Task: estimate the r2SCAN result for Mg2CoIrP2 (space group Ibam).
Answer: absolute value of the spin moment μ_S at the Co site (SOC included) 0.98 μB

Task: estimate the r2SCAN+rVV10 shifted to the HSE06 gap result for PaCs2Cl2F4 (space group C2/m).
Answer: direct absorption onset at α = 1 μm⁻¹ 4.82 eV, theoretical absorption onset relative to the band gap 1.23 eV, direct absorption onset at α = 10 μm⁻¹ 8.16 eV, absorption coefficient at 589 nm from direct transitions 0.00 per μm and photovoltaic efficiency limit of a 0.5 μm film from direct optical transitions 0.1 %

Task: estimate the r2SCAN result for SnCuRh2 (space group P4/mmm).
Answer: Fermi-level density of states 0.49 per eV per atom

Q: What does r2SCAN+rVV10 shifted to the HSE06 gap give for dipotassium tetrasulfide (KS2) (space group I-42d)?
A: The refractive index extrapolated to infinite wavelength is 1.98, the high-frequency relative permittivity is 3.91, the refractive index n (λ = 589 nm) is 2.07, the birefringence Δn at long wavelengths is 0.197, the birefringence (λ = 589 nm) is 0.241 and the Abbe number (ν_d) is 13.

Task: estimate the HSE06 result for manganese bismuth selenide (Bi2MnSe4) (space group C2/m).
Answer: theoretical smallest direct band-gap energy E_g,dir 1.74 eV and bandgap calculated with spin–orbit coupling (SOC) 1.01 eV

Task: estimate the r2SCAN+rVV10 shifted to the HSE06 gap result for CuLaCsCl5 (space group C2/c).
Answer: direct absorption onset at α = 1 μm⁻¹ 3.91 eV, theoretical absorption onset relative to the band gap 0.02 eV, direct absorption onset at α = 10 μm⁻¹ 4.05 eV, absorption coefficient at 589 nm from direct transitions 0.00 per μm and photovoltaic efficiency limit of a 0.5 μm film from direct optical transitions 0.1 %

Task: estimate the r2SCAN+rVV10 result for Ag3SnSe2S2 (space group C2).
Answer: mean ε2 over 800–2500 nm (interband only, no Drude term) 5.9

Task: estimate the r2SCAN result for GdK3Si2O7 (space group P63/mcm).
Answer: average Bader volume of K 19.8 Å³, average Bader volume of Gd 14.8 Å³, average Bader volume of Si 2.8 Å³ and average Bader volume of O 17.4 Å³

Q: What does r2SCAN+rVV10 shifted to the HSE06 gap give for Pb2BaCs3Br9 (space group P-3m1)?
A: The refractive index extrapolated to infinite wavelength is 1.86, the high-frequency relative permittivity is 3.46, the refractive index n (λ = 589 nm) is 1.93, the birefringence Δn at long wavelengths is 0.009, the birefringence (λ = 589 nm) is 0.010 and the Abbe number (ν_d) is 16.

Task: estimate the r2SCAN result for YAgMo2O8 (space group P-1).
Answer: electron density-of-states effective mass 2.5 mₑ, effective density of states in the conduction band at 300 K 9.9e+19 per cm³, splitting between the lowest and second-lowest conduction bands 0.58 eV, effective mass of holes 2.2 mₑ, m_dh* 4.6 mₑ and hole effective density of states (Nv) at 300 K 2.5e+20 per cm³

Q: What does r2SCAN give for Zn4TiZr3 (space group P4/mmm)?
A: The Zr 4d electron count per atom (filled states) is 3.5, the occupied Zr 4d band center relative to the Fermi level is -1.71 eV, the Ti 3d electron count per atom (filled states) is 3.2, the occupied Ti 3d band center relative to the Fermi level is -1.41 eV, the Zn 3d electron count per atom (filled states) is 9.9 and the occupied Zn 3d band center relative to the Fermi level is -7.30 eV.

Q: What does r2SCAN give for Sc4CoAu3 (space group P4/mmm)?
A: The absolute value of the spin moment μ_S at the Co site (SOC included) is 1.53 μB and the net spin moment with SOC is 0.75 μB per formula unit.

Q: What does r2SCAN+rVV10 give for TiGaBa2Se5 (space group Cmc21)?
A: The magnitude of the Ti quadrupole coupling constant is 35.3 MHz and the highest-frequency Ti NQR line is 7.55 MHz.

Task: estimate the r2SCAN result for Ca8PdIn2 (space group C2/m).
Answer: average Bader volume of Ca 19.0 Å³, average Bader volume of Pd 65.1 Å³ and average Bader volume of In 67.1 Å³

Task: estimate the r2SCAN result for YLaNa2F8 (space group I-4m2).
Answer: formation energy from the elements -3.97 eV atom⁻¹

Q: What does r2SCAN give for BiRb2SbO4 (space group C2)?
A: The average Bader volume of Rb is 26.0 Å³, the average Bader volume of Bi is 25.8 Å³, the average Bader volume of Sb is 24.2 Å³ and the average Bader volume of O is 16.8 Å³.

Q: What does r2SCAN give for In2RhBa (space group Cmcm)?
A: The main component V_zz of the EFG tensor at In is 10.2 ×10²¹ V/m², the asymmetry parameter of the electric field gradient at In is 0.05, the magnitude of the In quadrupole coupling constant is 190 MHz and the highest-frequency In NQR line is 31.7 MHz.

Task: estimate the r2SCAN+rVV10 result for SnAg2SrBr6 (space group R-3).
Answer: formation energy from the elements -1.10 eV atom⁻¹

Task: estimate the r2SCAN result for Pt9Sc2Y (space group P4/mmm).
Answer: Drude plasma frequency 4.46 eV, RMS Fermi velocity 3.99 ×10⁵ m/s, product of resistivity and mean free path 11.4 ×10⁻¹⁶ Ω m², lowest plasma frequency ω_p 4.02 eV, plasma frequency along the direction where it is highest 4.66 eV and electrical resistivity times electron mean free path (ρ·λ) for transport along the best axis 10.6 ×10⁻¹⁶ Ω m²

Task: estimate the r2SCAN result for InRhCoSc (space group F-43m) (remark: metallic, and in good metals electrons carry most of the heat).
Answer: bulk modulus divided by modulus of rigidity 2.00, P-wave velocity V_P 5.12 km/s, shear sound velocity 2.80 km/s, average acoustic velocity 3.13 km/s, Debye temperature 370 K and minimum lattice contribution to the thermal conductivity 0.94 W m⁻¹ K⁻¹

Q: What does r2SCAN give for ScTiRh4Al2 (space group P4/mmm)?
A: The ε_1 at 633 nm is 2.4 and the imaginary part of the dielectric constant at a wavelength of 633 nm is 21.

Q: What does r2SCAN+rVV10 give for TcH3C2O2Cl2 (space group P-1)?
A: The bulk modulus is 14 GPa.

Q: What does r2SCAN+rVV10 shifted to the HSE06 gap give for C4H9Br2NO2Pb2 (space group P-1)?
A: The refractive index extrapolated to infinite wavelength is 1.93, the high-frequency relative permittivity is 3.72, the refractive index n (λ = 589 nm) is 1.99, the birefringence Δn at long wavelengths is 0.085, the birefringence (λ = 589 nm) is 0.102 and the Abbe number (ν_d) is 21.

Task: estimate the r2SCAN+rVV10 result for BiZrY (space group I4/mmm).
Answer: magnetic moment per atom 0.00 μ_B/atom

Q: What does r2SCAN+rVV10 give for PuAu2KBr8 (space group P-1)?
A: The formation energy from the elements is -0.98 eV atom⁻¹.

Task: estimate the r2SCAN result for CaCu2In3 (space group P6/mmm).
Answer: main component V_zz of the EFG tensor at Ca 1.10 ×10²¹ V/m², asymmetry parameter of the electric field gradient at Ca 0.00, magnitude of the Ca quadrupole coupling constant 1.09 MHz, highest-frequency Ca NQR line 0.233 MHz, main component V_zz of the EFG tensor at Cu -0.53 ×10²¹ V/m² and asymmetry parameter of the electric field gradient at Cu 0.00

Q: What does HSE06 give for MnOF (space group Imma)?
A: The theoretical smallest direct band-gap energy E_g,dir is 3.47 eV.

Q: What does r2SCAN give for In6TiZr5 (space group Immm)?
A: The Fermi-level density of states is 0.58 per eV per atom.

Task: estimate the r2SCAN+U result for Ni2Tl2O5 (space group P4/mmm).
Answer: ρλ along the worst axis 193 ×10⁻¹⁶ Ω m²

Q: What does HSE06 give for ScTl5S4 (space group C2/m)?
A: The theoretical bandgap energy is 0.79 eV.

Q: What does r2SCAN+rVV10 give for KSe3 (space group C2)?
A: The G is 5.6 GPa, the Young's modulus E is 14.8 GPa, the Poisson's ratio σ is 0.32, the calculated density is 3.77 g/cm^3, the hydrostatic bulk modulus is 12.4 GPa and the universal elastic anisotropy index is 3.8.

Q: What does r2SCAN give for NbMoSi (space group Pnma)?
A: The CIE 1976 lightness is 78, the CIELAB a* is -1, the CIE b* is 1 and the C*_ab is 2.